{"compound": "hafnon (HfSiO4)", "system": "La-for-Hf substitution (LaHf), charge 0, spin 1/2, about C1 symmetry, nucleus: Si with 4 O at 1.59 to 1.65 Å, 1.65 Å from the atom with the most spin", "method": "PBEsol on HSE06 geometries", "remark": "the defect's images may have set the spin's place; the isotropic part lacks core polarization", "isotropic HFCC of ²⁹Si [MHz]": 19.1, "²⁹Si anisotropic hyperfine parameter b (with A∥ = a + 2b) [MHz]": -0.69}
{"compound": "beta-Si3N4", "space_group": "P63/m", "system": "Bi on Si's site, charge 0, spin 1/2, about Cs symmetry, nucleus: Si with 4 N at 1.69 to 1.76 Å, 3.97 Å from the atom with the most spin", "method": "PBEsol on HSE06 geometries", "remark": "this charge is never the stable one; the isotropic part lacks core polarization", "isotropic HFCC of ²⁹Si [MHz]": 2.73, "²⁹Si anisotropic hyperfine parameter b (with A∥ = a + 2b) [MHz]": -0.90}
{"compound": "diamond cubic Si", "space_group": "Fd-3m", "system": "S–Te defect pair (SSi–TeSi), charge +1, spin 1/2, about Cs symmetry, nucleus: Si with 4 Si at 2.35 to 2.36 Å, 3.85 Å from the atom with the most spin, mean of 2 alike", "method": "HSE06 hybrid DFT", "remark": "probably depends on the cell's size; sensitive to the k-mesh; the isotropic part lacks core polarization", "isotropic HFCC of ²⁹Si [MHz]": -19.3, "²⁹Si anisotropic hyperfine parameter b (with A∥ = a + 2b) [MHz]": -0.62}
{"compound": "4H-SiC", "space_group": "P63mc", "system": "pair made of a B-for-C substitution and a vanadium-for-Si substitution, 4H polytype, charge -1, spin 1/2, on the quasi-cubic site of C and the quasi-cubic site of Si, about Cs symmetry, nucleus: Si with 4 C at 1.85 to 1.89 Å, 3.1 Å from the atom with the most spin, mean of 2 alike", "method": "DD-PBE0 on HSE06 geometries", "remark": "a mean over unlike nuclei or directions; sensitive to the k-mesh; the isotropic part lacks core polarization", "isotropic HFCC of ²⁹Si [MHz]": -30.2, "²⁹Si anisotropic hyperfine parameter b (with A∥ = a + 2b) [MHz]": -1.67}
{"compound": "α-quartz SiO2", "space_group": "P3221", "system": "C on O's site next to interstitial K, charge 0, spin 1/2, about C1 symmetry, nucleus: Si with 3 O at 1.60 to 1.64 Å and 1 C at 1.84 Å, 1.84 Å from the atom with the most spin", "method": "r2SCAN on HSE06 geometries", "remark": "the isotropic part lacks core polarization", "isotropic HFCC of ²⁹Si [MHz]": 43.9, "²⁹Si anisotropic hyperfine parameter b (with A∥ = a + 2b) [MHz]": -1.27}
{"compound": "zincblende SiGe", "space_group": "F-43m", "system": "Mn-for-Si substitution (MnSi), an ordered alloy, charge -2, spin 5/2, about Td symmetry, nucleus: Si with 4 Ge at 2.39 to 2.40 Å, 7.88 Å from the atom with the most spin, mean of 12 alike", "method": "PBEsol on HSE06 geometries", "remark": "the isotropic part lacks core polarization", "isotropic HFCC of ²⁹Si [MHz]": -1.36, "²⁹Si anisotropic hyperfine parameter b (with A∥ = a + 2b) [MHz]": -0.25}
{"compound": "HfO2", "space_group": "Pca21", "system": "Si on Hf's site next to Zr on Hf's site, charge -1, spin 1/2, about C1 symmetry, nucleus: Si with 3 O at 1.68 to 1.71 Å, part of the defect and with the most spin", "method": "DD-PBE0 on HSE06 geometries", "remark": "the electron may be partly the host's own; the isotropic part lacks core polarization", "isotropic HFCC of ²⁹Si [MHz]": -1760, "²⁹Si anisotropic hyperfine parameter b (with A∥ = a + 2b) [MHz]": -57.7}
{"compound": "Si2N2O", "space_group": "Cmc21", "system": "B–N defect pair (BSi–NO), charge 0, spin 1, about C1 symmetry, nucleus: Si with 4 N at 1.70 to 1.80 Å, 1.8 Å from the atom with the most spin", "method": "DD-PBE0 on HSE06 geometries", "remark": "the isotropic part lacks core polarization", "isotropic HFCC of ²⁹Si [MHz]": 22.7, "²⁹Si anisotropic hyperfine parameter b (with A∥ = a + 2b) [MHz]": -0.46}
{"compound": "ZrSiO4", "space_group": "I41/amd", "system": "N-for-O substitution (NO), charge +2, spin 1/2, about C1 symmetry, nucleus: Si with 3 O at 1.59 to 1.60 Å and 1 N at 1.83 Å, 1.83 Å from the atom with the most spin", "method": "DD-PBE0 on HSE06 geometries", "remark": "a lower, rearranged state exists; the isotropic part lacks core polarization", "isotropic HFCC of ²⁹Si [MHz]": 22.4, "²⁹Si anisotropic hyperfine parameter b (with A∥ = a + 2b) [MHz]": 0.12}